Computed values

* 4H-SiC (space group P6_3mc), interstitial platinum atom, 4H polytype, charge -1, spin 1/2, about C1 symmetry, nucleus: Si with 4 C at 1.87 to 1.90 Å and 1 Si at 2.54 Å, 2.54 Å from the atom with the most spin: DFT-HSE06 (remark: the isotropic part lacks core polarization) isotropic HFCC of ²⁹Si -32.2 MHz, axial spin-dipolar term b of the ²⁹Si A-tensor (A∥ = a_iso + 2b) -0.57 MHz
* diamond cubic Si (space group Fd-3m), Pt on Si's site next to Se on Si's site, charge +1, spin 1/2, about C1 symmetry, nucleus: Si with 1 Pt at 2.32 Å and 3 Si at 2.33 to 2.41 Å, 2.32 Å from the atom with the most spin: r2SCAN on HSE06 geometries (remark: sensitive to the k-mesh; rough, as it's sensitive to the k-mesh; the isotropic part lacks core polarization) isotropic HFCC of ²⁹Si -46.4 MHz, axial spin-dipolar term b of the ²⁹Si A-tensor (A∥ = a_iso + 2b) -9.48 MHz